Calculated properties

With r2SCAN with semicore states, we obtain for the 90 O atoms in amorphous In-Ga-Zn oxide (In:Ga:Zn = 5:1:6) (defect-free, quenched sample 1) (remark: such values missed their lab check; a learned potential made the glass) a mean absolute ¹⁷O NQCC (C_Q) over all O nuclei of 2.89 MHz, a mean absolute ¹⁷O quadrupolar coupling constant C_Q over the 17 sites coordinated by 3 metal atoms of 3.97 MHz and a mean absolute ¹⁷O quadrupolar coupling constant C_Q over the 72 sites coordinated by 4 metal atoms of 2.65 MHz.
With LAK on r2SCAN geometries, we obtain for the 96 O atoms in a-InGaZnO₄ at a low density of 5.24 g/cm³ (quenched structure 3, no defects) (remark: such values missed their lab check; a learned potential made the glass) a mean absolute ¹⁷O NQCC (C_Q) over all O nuclei of 3.72 MHz, a mean absolute ¹⁷O quadrupolar coupling constant C_Q over the 63 sites coordinated by 3 metal atoms of 4.33 MHz and a mean absolute ¹⁷O quadrupolar coupling constant C_Q over the 32 sites coordinated by 4 metal atoms of 2.47 MHz.
With LAK on r2SCAN geometries, we obtain for the 90 O atoms in amorphous indium zinc oxide with an atomic In:Zn ratio of 1:1 (quenched structure 1, no defects) (remark: such values missed their lab check; a learned potential made the glass) a mean absolute ¹⁷O NQCC (C_Q) over all O nuclei of 2.39 MHz, a mean absolute ¹⁷O quadrupolar coupling constant C_Q over the 18 sites coordinated by 3 metal atoms of 3.94 MHz and a mean absolute ¹⁷O quadrupolar coupling constant C_Q over the 71 sites coordinated by 4 metal atoms of 2.01 MHz.
Calculations on the 98 O atoms in a-InGaZnO (In:Ga:Zn = 3:1:1) (quenched structure 1, no defects) with r2SCAN with semicore states (remark: such values missed their lab check; a learned potential made the glass) yield a mean absolute ¹⁷O NQCC (C_Q) over all O nuclei of 3.20 MHz, a mean absolute ¹⁷O quadrupolar coupling constant C_Q over the 37 sites coordinated by 3 metal atoms of 4.44 MHz and a mean absolute ¹⁷O quadrupolar coupling constant C_Q over the 61 sites coordinated by 4 metal atoms of 2.44 MHz.
Calculations on the 78 O atoms in amorphous indium zinc oxide with an atomic In:Zn ratio of 1:5 (quenched structure 1, no defects) with DFT (r2SCAN) (remark: such values missed their lab check; a learned potential made the glass) yield a mean absolute ¹⁷O NQCC (C_Q) over all O nuclei of 2.40 MHz, a mean absolute ¹⁷O quadrupolar coupling constant C_Q over the 6 sites coordinated by 3 metal atoms of 3.71 MHz, a mean absolute ¹⁷O quadrupolar coupling constant C_Q over the 67 sites coordinated by 4 metal atoms of 2.32 MHz and a mean absolute ¹⁷O quadrupolar coupling constant C_Q over the 5 sites coordinated by 5 metal atoms of 1.95 MHz.